Simulation summary

gas-phase reaction MoO(OMe)4 → MoO(OMe)3 + OMe / a collision-limit estimate on r2SCAN-D4//PBE0-D3(BJ) (remark: not checked against measurements) / log10 of an upper bound on the high-pressure rate constant in s⁻¹ at 200 °C: -11.3 / log10 of an upper bound on the high-pressure rate constant in s⁻¹ at 300 °C: -5.8 / log10 of an upper bound on the high-pressure rate constant in s⁻¹ at 400 °C: -2.0
Ru(c-CCHCHCHCH)(C₂H₅)(CO)₂* → Ru(C₂H₅)(CO)₂* + c-CCHCHCHCH* on Ru(0001) / RPBE//rev-vdW-DF2 (remark: a ligand is bound by another atom than usual) / activation energy from the adsorbed reactant: 1.13 eV